First-principles data

compound; space group; case; functional; result
HfTiFeIr; F-43m, No. 216; neutral hafnium-site vacancy, 32-atom supercell, referenced to the pure elements; GGA-PBEsol; formation enthalpy 3.22 eV
ordered Ta0.875Nb0.125; I4/mmm, No. 139; -; GGA-PBEsol; average DOS within approximately ±0.2 eV of the Fermi level 1.347 states/eV per atom